Computed values

We ran r²SCAN on aluminum replacing molybdenum in Cr3Si-type Mo₃Si (1 in 24) and found that its substitution energy E_sub is 0.81 eV.
We ran r²SCAN on indium replacing tin in AsBe₂P₃Sn₂ in C2 (1 in 8) and found that its substitution energy E_sub is 0.29 eV.
We ran PBEsol on gallium replacing cadmium (next to 4 Se) in Cd₃Se₂Te in P31m (1 in 18) and found that its substitution energy E_sub is 0.73 eV.
We ran PET-OMat-S (machine-learned potential) on aluminum replacing germanium in GePtZr in P6₃mc (1 in 12) and found that its substitution energy E_sub is -0.18 eV.
We ran PBEsol on sulfur replacing oxygen (site 1 of 3) in Ag₃As₂O₈Sc in C2/m (1 in 16) and found that its substitution energy E_sub is 2.55 eV.
We ran HSE06 on As substituting for P in YPt3P in Pm (1 in 6) and found that its substitution energy E_sub is 0.89 eV.
When hafnium replacing calcium in CaMg₃ in P6₃/mmc (1 in 12) is calculated with HSE06, the substitution energy E_sub is 1.12 eV.
We ran MACE-MPA-0 (machine-learned potential) on iron replacing manganese in Hf₂MnRh in P4/mmm (1 in 8) and found that its substitution energy E_sub is 0.03 eV.
We ran HSE06 on gold replacing palladium in Al₄Ir₃La₂Pd in P4̄m2 (1 in 4) and found that its substitution energy E_sub is 1.01 eV.
When tin replacing magnesium in La₄Mg₃ in Cmmm (1 in 12) is calculated with SevenNet-0 (machine-learned potential) (remark: doubtful: it relaxed to a cell whose proportions differ from the given one's by over 8%), the substitution energy E_sub is -1.35 eV.
When magnesium replacing tantalum in 2H-S₂Ta (1 in 8) is calculated with rVV10, the substitution energy E_sub is 1.81 eV.
We ran PBEsol on Te substituting for Sb (next to 1 Al and 3 In) in InAlAsSb in R3m (1 in 8) (remark: doubtful) and found that its substitution energy E_sub is -0.08 eV.
We ran HSE06 on platinum replacing indium (site 2 of 2) in gamma-InSe (1 in 14) (remark: doubtful: it includes the strain energy of another functional's geometry) and found that its substitution energy E_sub is 2.23 eV.
We ran r²SCAN on gallium replacing silicon in Cu₂FeSe₄Si in Fmm2 (1 in 4) and found that its substitution energy E_sub is -0.38 eV.
When cadmium replacing tin (site 3 of 3) in MgPt₂Sn₃Sr₂ in Cm (1 in 12) is calculated with PBEsol, the substitution energy E_sub is 0.71 eV.
We ran r²SCAN+D3(BJ)-ATM on lutetium replacing barium (12-fold site) in Ba₃Nb₂O₉Sr in P3̄m1 (1 in 9) (remark: doubtful: the cell's symmetry or starting geometry may have kept it from a lower structure) and found that its substitution energy E_sub is 1.76 eV.
When copper replacing platinum (site 2 of 3) in AlPt₅ in C2/m (1 in 30) is calculated with HSE06, the substitution energy E_sub is -0.06 eV.
We ran LDA on lead replacing tin (site 2 of 2) in F₃Sn in Fm3̄m (1 in 8) (remark: doubtful: it includes the strain energy of another functional's geometry) and found that its substitution energy E_sub is -0.30 eV.
When silver replacing zinc in GaRu₂Sc₄Zn in R3̄m (1 in 4) is calculated with r²SCAN, the substitution energy E_sub is 0.36 eV.
When Co substituting for Si (site 3 of 5) in SiGe in Pmm2 (1 in 16) is calculated with MACE-MPA-0 (machine-learned potential), the substitution energy E_sub is 1.31 eV.
We ran HSE06 on silicon replacing aluminum (site 2 of 3) in ordered Ga₀.₆₂₅Al₀.₃₇₅Sb in Cm (1 in 6) (remark: doubtful: it includes the strain energy of another functional's geometry) and found that its substitution energy E_sub is 1.79 eV.
We ran r²SCAN+SOC on Bi substituting for Sn in Cu10Sn3 in P63/m (1 in 6) (remark: doubtful: it includes the strain energy of another functional's geometry) and found that its substitution energy E_sub is 1.25 eV.
We ran PBEsol on niobium replacing vanadium (site 2 of 2) in InO₈V₂Y in I4̄m2 (1 in 6) and found that its substitution energy E_sub is -0.07 eV.
When niobium replacing scandium in MoSc₂Si₂ in P4/mbm (1 in 12) is calculated with SevenNet-0 (machine-learned potential), the substitution energy E_sub is -0.03 eV.
When V substituting for Ti in Zr2TiSi2 in P4/mbm (1 in 6) is calculated with optB88-vdW (remark: doubtful: it includes the strain energy of another functional's geometry), the substitution energy E_sub is 0.52 eV.
When plutonium replacing uranium in SSbU in P4/nmm (1 in 8) is calculated with PBEsol, the substitution energy E_sub is -1.46 eV.
When manganese replacing hafnium in cotunnite HfO₂ (1 in 8) is calculated with r²SCAN-L (remark: doubtful: it includes the strain energy of another functional's geometry), the substitution energy E_sub is 6.35 eV.
When sulfur replacing tellurium in AgInSeTe in R3m (1 in 7) is calculated with r²SCAN+SOC (remark: doubtful: it includes the strain energy of another functional's geometry), the substitution energy E_sub is -0.54 eV.
When copper replacing cadmium (site 1 of 3) in ordered CdS₀.₆Se₀.₄ in C2 (1 in 15) is calculated with r²SCAN+D3(BJ), the substitution energy E_sub is 1.78 eV.
We ran MACE-MPA-0 (machine-learned potential) on niobium replacing antimony in Pd₂SbTe₃ in P3̄ (1 in 6) and found that its substitution energy E_sub is 1.02 eV.
When phosphorus replacing selenium (next to 6 Bi) in Bi₅SbSe₂Te₇ in P1 (1 in 4) is calculated with HSE06+D3(BJ), the substitution energy E_sub is 1.69 eV.
When iron replacing indium (site 3 of 4) in AsIn₄NP₂ in P1 (1 in 16) is calculated with r²SCAN, the substitution energy E_sub is 1.42 eV.